{"compound": "RbMgAsI6", "space_group": "P312, No. 149", "system": "native I interstitial (I_i)", "method": "r2SCAN+rVV10 with HSE06 band edges", "zero phonon line (hole capture at charge -1) [eV]": 1.68, "relaxation energy (hole capture at charge -1) [eV]": 0.67, "emission peak if radiative (hole capture at charge -1) [eV]": 1.00, "emission width at 300 K (hole capture at charge -1) [eV]": 0.44}
{"compound": "BaGaF5", "space_group": "P212121, No. 19", "system": "Sn replacing Ga (Sn_Ga), in the growth environment that most promotes this defect", "method": "r2SCAN with HSE06 band edges", "formation energy with Fermi level in mid gap [eV]": -0.08}
{"compound": "(100) SrTi2O5 surface", "space_group": "C2, No. 5", "system": "O termination above TiO, from the bulk band edges", "method": "HSE", "ionization potential [eV]": 7.0}
{"compound": "Ba2Si3O8", "space_group": "P21/c", "system": "P on Si's site, site 4e at 0.15 0.18 0.39", "method": "r2SCAN with HSE06 band edges", "remark": "further charges may be stable", "transition level above valence band (+1/-1) [eV]": 4.90, "transition level below conduction band (+1/-1) [eV]": 1.40}
{"compound": "zinc-blende CdTe", "system": "As replacing Te adjacent to P replacing Te (As_Te–P_Te)", "method": "HSE", "remark": "a lower state of As_Te–P_Te(+1) may be missing; the host may rearrange around P_Te(+1)", "binding energy (positive if they attract) (As_Te(0) + P_Te(+1) → As_Te–P_Te(+1)) [eV]": 0.90}
{"compound": "Ba2ScSbO6", "space_group": "Fm-3m", "system": "Sb on Sc's site", "method": "r2SCAN with HSE06 band edges", "remark": "further charges may be stable", "emission width at 300 K (hole capture at charge 0) [eV]": 0.65}
{"compound": "CaO", "system": "pair of cation and anion vacancies (Schottky defect), rock-salt", "method": "RPA+ on r2SCAN's orbitals", "remark": "not checked against measurements", "formation energy (far apart and fully charged) [eV]": 6.32}
{"compound": "Pt4Zn3Al", "space_group": "I4/mmm", "system": "(101) surface, ending in Pt over Al", "method": "r²SCAN", "work function [eV]": 5.0}
{"compound": "(100) melilite-type Sr2ZnGe2O7 surface", "system": "a half-occupied layer of ZnO termination above O, from the bulk band edges", "method": "r²SCAN", "electron affinity [eV]": 2.7}
{"compound": "emplectite (BiCuS2)", "system": "N replacing S (N_S), Wyckoff position 4c at (0.38, 0.25, 0.68)", "method": "r2SCAN+rVV10 with HSE06 band edges", "remark": "further charges may be stable", "unpaired electrons (charge 0)": 1, "unpaired electrons (charge -1)": 0.00}
{"compound": "(101) BaPd2P2 surface", "space_group": "P4/mmm, No. 123", "system": "P termination above BaPd", "method": "r²SCAN", "work function [eV]": 3.7}
{"compound": "Tb2S3", "space_group": "Pnma", "system": "Mg on Tb's site, site 4c at 0.01 0.25 0.19, in the growth that favours it most", "method": "r2SCAN with HSE06 band edges", "formation energy with Fermi level at valence band top (charge +1) [eV]": 0.97, "formation energy with Fermi level at valence band top (charge 0) [eV]": 1.31, "formation energy with Fermi level at valence band top (charge -1) [eV]": 1.72}
{"compound": "LaY3O6", "space_group": "C2", "system": "(001) surface, ending in YO2 over YO, from the bulk band edges", "method": "HSE", "electron affinity [eV]": 0.4}
{"compound": "(111) double perovskite Cs2NaInF6 surface", "system": "a half-occupied layer of Na termination above CsF3", "method": "r²SCAN", "outer atoms move out from slab middle (Na) [Å]": -0.43}
{"compound": "CdZnSe2", "space_group": "R3m, No. 160", "system": "N replacing Se (N_Se), on the 3a site, fractional coordinates 0, 0, 0.62", "method": "r2SCAN+rVV10 with HSE06 band edges", "transition level above valence band (0/-1) [eV]": 0.09, "transition level below conduction band (0/-1) [eV]": 1.64}
{"compound": "Ni2Pd5", "space_group": "I4/mmm", "system": "(001) surface, ending in Pd over Pd and Ni", "method": "r²SCAN", "work function [eV]": 5.1}
{"compound": "Ga4SnO7", "space_group": "Pmn21", "system": "Sb on Sn's site", "method": "r2SCAN with HSE06 band edges", "remark": "further charges may be stable", "zero phonon line (hole capture at charge 0) [eV]": 2.66, "relaxation energy (hole capture at charge 0) [eV]": 1.50, "mean phonon energy (hole capture at charge 0) [meV]": 43, "lower bound on the Huang Rhys factor (hole capture at charge 0)": 34.6, "classical barrier to nonradiative capture (hole capture at charge 0) [eV]": 0.23, "emission peak if radiative (hole capture at charge 0) [eV]": 1.16}
{"compound": "(130) BaCuScSe3 surface", "space_group": "Cmcm, No. 63", "system": "Cu termination above Ba, from the bulk band edges", "method": "HSE", "ionization potential [eV]": 4.3}
{"compound": "ZnBeSe2", "space_group": "I-42d, No. 122", "system": "Li replacing Be (Li_Be)", "method": "r2SCAN with HSE06 band edges", "remark": "further charges may be stable", "transition level above valence band (0/-1) [eV]": 0.23, "transition level below conduction band (0/-1) [eV]": 3.38}
{"compound": "rock-salt AlN", "system": "vacant N site (Va_N)", "method": "DD-RSH-CAM", "transition level above valence band (0/-1) [eV]": 5.35, "transition level below conduction band (0/-1) [eV]": 1.43}
{"compound": "B1 PbTe", "system": "antisite Pb on the Te sublattice (Pb_Te), in the growth environment that most promotes this defect", "method": "r2SCAN+rVV10 with HSE06 band edges", "formation energy with Fermi level at valence band top (charge +4) [eV]": -0.14, "formation energy with Fermi level at valence band top (charge +3) [eV]": 0.51, "formation energy with Fermi level at valence band top (charge +1) [eV]": 1.00, "formation energy with Fermi level at valence band top (charge 0) [eV]": 1.49, "formation energy with Fermi level at valence band top (charge -1) [eV]": 1.95, "formation energy with Fermi level at valence band top (charge -2) [eV]": 2.43}
{"compound": "(100) BaAu2Al surface", "space_group": "Pnma, No. 62", "system": "Au termination above Au and Ba", "method": "r²SCAN", "tensile surface stress averaged over directions [N/m]": 0.2}
{"compound": "(0001) NiRhF6 surface", "space_group": "R-3, No. 148", "system": "Ni termination above 3 F, from the bulk band edges", "method": "HSE", "electron affinity [eV]": 9.3}
{"compound": "TiS2", "space_group": "R-3m, No. 166", "system": "vacant S site (Va_S)", "method": "r2SCAN+rVV10 with HSE06 band edges", "remark": "further charges may be stable", "transition level above valence band (+2/+1) [eV]": 0.64, "transition level below conduction band (+2/+1) [eV]": 0.02, "transition level above valence band (+1/0) [eV]": 0.65, "transition level below conduction band (+1/0) [eV]": 0.00}